Computed values

When W on the Hf site in monoclinic hafnium dioxide (charge 0, spin 1, about C1 symmetry, nucleus: Hf with 7 O at 2.04 to 2.25 Å, 3.4 Å from the atom with the most spin) is calculated with r2SCAN on HSE06 geometries, the net spin on the atom (in its Voronoi cell) is 0.005 electrons.